Calculated properties

gaseous ReCp(CO)2(PH3) by PBE0-D3(BJ) → shortest Re-C distance, centre to ligand 1.895 angstrom, upper end of the range of central Re to ligand C distances 2.305 angstrom, interatomic distance between the central rhenium atom and the phosphorus atom of the ligand 2.298 angstrom, intrinsic atomic orbital charge on the central Re 0.40 e, central-atom Re charge from Bader charge analysis 1.01 e
β-Si3N4(0001) surface terminated with 6.0 OH nm⁻² and 6.0 NH nm⁻², reaction [C4H12NSi]* + Ru(tmm)(CO)3 → [C4H12NSi]Ru(tmm)(CO)2* + CO (Ru(tmm)(CO)3 = tricarbonyl(trimethylenemethane)ruthenium) at a full inhibitor layer of bis(dimethylamino)dimethylsilane (bound by SiMe2(NMe2)2 + H* → SiC4H12N* + C2H7N; 2.0 per nm²), less one molecule per cell,, A = 1.50 nm² per cell by HSE06-D3(BJ)//r2SCAN+rVV10 (remark: not checked against measurements; the slab has a lower form) → reaction energy from the separated reactants to the adsorbed products 0.98 eV, overall reaction energy, separated reactants to separated products 0.99 eV
germanium [Fd-3m], coherent (111) twin boundary, normal strain of +3% across the plane (positive = tensile), σ⊥ held at the resulting value and its work included by PBEsol on r2SCAN geometries (remark: not checked against measurements) → fault energy per unit area 30.0 mJ/m²
NH2/H-terminated AlN(10-10) (one NH2 on each surface Al, one H on each surface N), band of the antisymmetric Al-N stretch of NH bonded to three Al (mixed with the skeletal bend at NH bonded to three Al; one mode per cell) at the reacting site after the step N-H* + Hf(NEtMe)4 → N-Hf(NEtMe)3* + HNEtMe, in-plane cell area of 0.9 nm² by rev-vdW-DF2 (remark: not checked against measurements; the product may have lower forms) → infrared intensity per cell for polarization perpendicular to the surface 1.1 km/mol